Simulation summary

1. Ca3EuI8 (calcium europium iodide) [R-3m, No. 166]: r²SCAN+rVV10 theoretical minimum vertical gap between the valence and conduction bands 1.20 eV, theoretical band gap in the presence of spin-orbit coupling 0.89 eV
2. Ti2CoIr2CuGa2 [P-4m2], 193Ir Mössbauer spectrum: DFT-r2SCAN ⟨δ⟩ relative to Ir metal 0.94 mm/s
3. Y-Au-Al compound Y2Au7Al12 [P-3, No. 147]: DFT-r2SCAN worst-axis resistivity scaling figure of merit ρ0 × λ 26.3 ×10⁻¹⁶ Ω m²
4. VFe2Ir [P4/mmm]: DFT-r2SCAN heat of formation -0.23 eV per atom